{"formula": "the reactant complex of the gas-phase abstraction Ir(Me-amd)(CO)2 + Cl → Ir(CH3NC(CH2)NCH3)(CO)2 + HCl", "case": "doublet; Me-amd: N,N'-dimethylacetamidinate", "xc": "r2SCAN-D4//ωB97X-D3(BJ)", "remark": "not checked against measurements", "enthalpy minus the summed enthalpies of the isolated reactants, all at 298 K [kJ mol⁻¹]": -192.4}
{"formula": "RhClF2···HF precursor complex on the gas-phase protolysis pathway to RhF3 + HCl", "case": "triplet state", "xc": "PBE0-D3(BJ)//ωB97X-D3(BJ)", "remark": "not checked against measurements", "enthalpy minus the summed enthalpies of the isolated reactants, all at 298 K [kJ mol⁻¹]": -47.4}
{"formula": "pre-reactive complex for gas-phase ligand exchange between Ga(C2H5)3 and SiCl(CH3)3 to form Ga(C2H5)2Cl and Si(CH2CH3)(CH3)3", "case": "S = 0", "xc": "PBE0-D3(BJ)//ωB97X-D3(BJ)", "remark": "not checked against measurements", "enthalpy minus the summed enthalpies of the isolated reactants, all at 298 K [kJ mol⁻¹]": -29.6}
{"formula": "encounter complex of the gas-phase O transfer Ru(CH2CHCHCH2)(CO)2 + N2O → RuO(CH2CHCHCH2)(CO)2 + N2", "case": "S = 0", "xc": "r2SCAN-D4//ωB97X-D3(BJ)", "remark": "not checked against measurements", "enthalpy minus the summed enthalpies of the isolated reactants, all at 298 K [kJ mol⁻¹]": -26.5}
{"formula": "reactant complex of the gas-phase ligand exchange NbH3Cp2 + AlCl3 → NbH3CpCl + AlCpCl2", "case": "S = 0", "xc": "r2SCAN-D4//ωB97X-D3(BJ)", "remark": "not checked against measurements", "enthalpy minus the summed enthalpies of the isolated reactants, all at 298 K [kJ mol⁻¹]": -125.6}
{"formula": "post-reactive complex for AlH(CH3)2 + BBr3 → AlH(CH3)Br + BBr2CH3 (ligand exchange, gas phase)", "case": "S = 0", "xc": "PBE0-D3(BJ)//ωB97X-D3(BJ)", "remark": "not checked against measurements", "enthalpy minus the summed enthalpies of the isolated reactants, all at 298 K [kJ mol⁻¹]": -242.6}
{"formula": "product complex of the gas-phase abstraction Sc(N(CH3)2)3 + NH2 → Sc(CH3NCH2)(N(CH3)2)2 + NH3", "case": "multiplicity: doublet", "xc": "r2SCAN-D4//ωB97X-D3(BJ)", "remark": "not checked against measurements", "enthalpy minus the summed enthalpies of the isolated reactants, all at 298 K [kJ mol⁻¹]": -198.8}
{"formula": "the reactant complex of the gas-phase ligand exchange GaHF2 + AlH3 → GaH2F + AlH2F", "case": "singlet", "xc": "PW6B95-D3(BJ)//ωB97X-D3(BJ)", "remark": "not checked against measurements", "enthalpy minus the summed enthalpies of the isolated reactants, all at 298 K [kJ mol⁻¹]": -85.8}